PBEsol+DMFT gives hexagonal Sc-Fe compound ScFe5 (P6/mmm) a largest lasting moment of a d shell in the paramagnet of 1.584 μB, a largest instantaneous moment of a d shell of 2.261 μB and a mass enhancement of the quasiparticles of 3.632. PBEsol+DMFT predicts that CoFe (C2/m) has a largest lasting moment of a d shell in the paramagnet of 0.733 μB, a largest instantaneous moment of a d shell of 1.969 μB and a mass enhancement of the quasiparticles of 1.800. PBEsol+DMFT predicts that tetragonal Er-Zr-Co compound ErZrCo2 (P4/mmm) has a largest lasting moment of a d shell in the paramagnet of 0.386 μB, a largest instantaneous moment of a d shell of 1.468 μB and a mass enhancement of the quasiparticles of 1.659. PBEsol+DMFT predicts that tetragonal barium ruthenium zinc oxide (Ba2RuZnO6) (I4/mmm) (lattice parameters set to Sr2RuZnO6 values) has a largest lasting moment of a d shell in the paramagnet of 1.318 μB, a largest instantaneous moment of a d shell of 2.041 μB and a mass enhancement of the quasiparticles of 2.083. PBEsol+DMFT gives tetragonal Co-Ni compound CoNi4 (I4/m) (+1.5% shear, axes [110] and [001]) a largest lasting moment of a d shell in the paramagnet of 1.263 μB, a largest instantaneous moment of a d shell of 1.746 μB and a mass enhancement of the quasiparticles of 2.584. PBEsol+DMFT predicts that trigonal VZr3Se5Te3 (P3m1) (lattice parameters set to VPt3Se5Te3 values) has a largest lasting moment of a d shell in the paramagnet of 1.803 μB, a largest instantaneous moment of a d shell of 2.402 μB and a mass enhancement of the quasiparticles of 3.101. PBEsol+DMFT gives ZrWNbC3 (P3m1) a largest lasting moment of a d shell in the paramagnet of 0.000 μB, a largest instantaneous moment of a d shell of 1.649 μB and a mass enhancement of the quasiparticles of 1.020. PBEsol+DMFT gives monoclinic Mn-Au-Pd compound Mn2Au4Pd3 (C2/m) (remark: not the ground state) a largest lasting moment of a d shell in the paramagnet of 4.048 μB and a largest instantaneous moment of a d shell of 4.124 μB. PBEsol+DMFT predicts that orthorhombic strontium copper magnesium fluoride (SrCuMg2F8) (Cmmm) has a largest lasting moment of a d shell in the paramagnet of 0.970 μB and a largest instantaneous moment of a d shell of 0.986 μB. PBEsol+DMFT gives monoclinic sodium chromite (C2/m) a largest lasting moment of a d shell in the paramagnet of 2.908 μB and a largest instantaneous moment of a d shell of 3.051 μB. PBEsol+DMFT predicts that tetragonal Nb-Sn compound NbSn (I4/mmm) has a largest lasting moment of a d shell in the paramagnet of 0.122 μB, a largest instantaneous moment of a d shell of 1.731 μB and a mass enhancement of the quasiparticles of 1.121. PBEsol+DMFT gives rhombohedral iron(II,III) sulfide (R-3m) a largest lasting moment of a d shell in the paramagnet of 2.821 μB and a largest instantaneous moment of a d shell of 3.012 μB. PBEsol+DMFT predicts that rhombohedral Co-Sn compound Co2Sn3 (R-3c) has a largest lasting moment of a d shell in the paramagnet of 0.202 μB, a largest instantaneous moment of a d shell of 1.364 μB and a mass enhancement of the quasiparticles of 1.357. PBEsol+DMFT predicts that tetragonal lithium orthoniobate (I-42m) has a largest lasting moment of a d shell in the paramagnet of 0.000 μB and a largest instantaneous moment of a d shell of 1.405 μB. PBEsol+DMFT gives orthorhombic scandium iron carbide (ScFeC2) (Amm2) a largest lasting moment of a d shell in the paramagnet of 0.505 μB, a largest instantaneous moment of a d shell of 1.780 μB and a mass enhancement of the quasiparticles of 1.508. PBEsol+DMFT predicts that CoPtAl2 (P21) (+1.5% uniaxial strain along [100]) has a largest lasting moment of a d shell in the paramagnet of 0.425 μB, a largest instantaneous moment of a d shell of 1.389 μB and a mass enhancement of the quasiparticles of 1.577. PBEsol+DMFT gives tetragonal Ti-Pd-Cu compound Ti2Pd5Cu (I4/mmm) a largest lasting moment of a d shell in the paramagnet of 0.515 μB, a largest instantaneous moment of a d shell of 1.653 μB and a mass enhancement of the quasiparticles of 1.404. PBEsol+DMFT gives tetragonal Sc-Fe-Al compound Sc4FeAl3 (P4/mmm) a largest lasting moment of a d shell in the paramagnet of 0.183 μB, a largest instantaneous moment of a d shell of 1.680 μB and a mass enhancement of the quasiparticles of 1.071. PBEsol+DMFT predicts that MgCu2O3 (Cmmm) has a largest lasting moment of a d shell in the paramagnet of 0.734 μB and a largest instantaneous moment of a d shell of 0.903 μB. PBEsol+DMFT predicts that CsMoTeO6 (P312) has a largest lasting moment of a d shell in the paramagnet of 0.389 μB, a largest instantaneous moment of a d shell of 1.596 μB and a mass enhancement of the quasiparticles of 1.692. PBEsol+DMFT gives rhombohedral iron antimonide (Fe2Sb3) (R-3c) a largest lasting moment of a d shell in the paramagnet of 0.425 μB, a largest instantaneous moment of a d shell of 1.745 μB and a mass enhancement of the quasiparticles of 1.509. PBEsol+DMFT gives MnRuSi (Cm) a largest lasting moment of a d shell in the paramagnet of 2.643 μB and a largest instantaneous moment of a d shell of 2.997 μB. PBEsol+DMFT predicts that orthorhombic iron lanthanum oxide (Fe2LaO) (Imma) has a largest lasting moment of a d shell in the paramagnet of 1.353 μB, a largest instantaneous moment of a d shell of 2.082 μB and a mass enhancement of the quasiparticles of 2.924. PBEsol+DMFT gives RuNi5 (Amm2) (+3.6% biaxial strain in the (010) plane, other dimensions held) a largest lasting moment of a d shell in the paramagnet of 0.415 μB, a largest instantaneous moment of a d shell of 1.590 μB and a mass enhancement of the quasiparticles of 2.123. PBEsol+DMFT predicts that monoclinic calcium nickel nitride (Ca2NiN2) (C2/m) (-0.5% strain applied along the [010] axis) has a largest lasting moment of a d shell in the paramagnet of 0.056 μB and a largest instantaneous moment of a d shell of 1.042 μB. PBEsol+DMFT gives Mn2V2Se3S3 (Pm) (on the lattice of Co2V2Se3S3) a largest lasting moment of a d shell in the paramagnet of 3.488 μB and a largest instantaneous moment of a d shell of 3.687 μB. PBEsol+DMFT gives tetragonal cobalt oxyfluoride (P4_12_12) (lattice parameters set to TiOF values) a largest lasting moment of a d shell in the paramagnet of 3.747 μB and a largest instantaneous moment of a d shell of 3.776 μB. PBEsol+DMFT predicts that ZrIrCo4 (F-43m) (+0.5% uniaxial strain along [001]) has a largest lasting moment of a d shell in the paramagnet of 0.665 μB, a largest instantaneous moment of a d shell of 1.560 μB and a mass enhancement of the quasiparticles of 1.911. PBEsol+DMFT gives hexagonal magnesium nickel telluride (MgNi2Te3) (P6_322) (-1.6% (0001) biaxial strain) a largest lasting moment of a d shell in the paramagnet of 0.221 μB, a largest instantaneous moment of a d shell of 1.006 μB and a mass enhancement of the quasiparticles of 1.567. PBEsol+DMFT gives orthorhombic Mn-Al compound Mn3Al5 (Cmmm) (-1.5% (001) biaxial strain) a largest lasting moment of a d shell in the paramagnet of 2.221 μB and a largest instantaneous moment of a d shell of 2.726 μB. PBEsol+DMFT predicts that tetragonal Mn-Co-Sn compound MnCo2Sn (I4/mmm) (remark: not the ground state) has a largest lasting moment of a d shell in the paramagnet of 3.335 μB and a largest instantaneous moment of a d shell of 3.526 μB. PBEsol+DMFT gives orthorhombic MoSi2C3 (Cmc2_1) a largest lasting moment of a d shell in the paramagnet of 0.315 μB, a largest instantaneous moment of a d shell of 1.794 μB and a mass enhancement of the quasiparticles of 1.240.